According to r2SCAN meta-GGA, AgBiO2 (C2/c) has a formation energy of -0.77 eV/atom.

According to PBE+SOC, MgIn<sub>3</sub> (Pm-3m) (remark: doubtful: it includes the strain energy of another functional's geometry) has a formation energy of -0.04 eV/atom.

Measurements on AuSn (P63/mmc) find a formation enthalpy of -30.1 kJ/mol (NiAs type, 298 K). At the MS2 level, delta-AuSn (P63/mmc) (remark: doubtful: it includes the strain energy of another functional's geometry) shows a formation energy of -0.23 eV/atom.

According to DFT (PBE), Pt<sub>3</sub>GeSi (Cmcm) has a formation energy of -0.52 eV/atom.

When SrHfO3 (Pnma) is measured, the formation enthalpy is -426.26 kcal/mol (298 K). At the r2SCAN meta-GGA level, strontium hafnate (Imma) (remark: doubtful: it includes the strain energy of another functional's geometry) shows a formation energy of -3.65 eV/atom.

According to MACE-MPA-0 (machine-learned potential), HfTi<sub>2</sub>GeO<sub>8</sub> (Pmm2) has a formation energy of -2.94 eV/atom.

At the PBE+D3(BJ) level, Mo<sub>2</sub>S<sub>3</sub>Se (P2<sub>1</sub>/m) shows a formation energy of -0.93 eV/atom.

According to rev-vdW-DF2, ZnSnS<sub>2</sub> (P-6m2) has a formation energy of -0.52 eV/atom.

At the SCAN level, Pb<sub>2</sub>HfTiO<sub>6</sub> (R3m) (remark: doubtful: it includes the strain energy of another functional's geometry) shows a formation energy of -2.72 eV/atom.

According to DFT (PBEsol), InCuO (C2/c) has a formation energy of -0.46 eV/atom.

At the rev-vdW-DF2 level, V<sub>2</sub>WMoS<sub>8</sub> (P-6m2) shows a formation energy of -1.02 eV/atom.

According to PET-OMAD-S+D3(BJ) (machine-learned potential), ScBAl<sub>2</sub>N<sub>4</sub> (P-42m) has a formation energy of -1.23 eV/atom.

According to DFT (PBE), AuAlS<sub>2</sub> (C2/m) has a formation energy of -0.44 eV/atom.

According to PBE+D3(BJ), TaWSe<sub>4</sub> (P-3m1) has a formation energy of -0.67 eV/atom.

According to PET-OMat-S (machine-learned potential), Ba<sub>2</sub>Ag<sub>2</sub>CTe (P-6m2) has a formation energy of 0.01 eV/atom.

According to SevenNet-l3i5 (machine-learned potential), Pb<sub>2</sub>NbTiO<sub>6</sub> (R3m) has a formation energy of -2.12 eV/atom.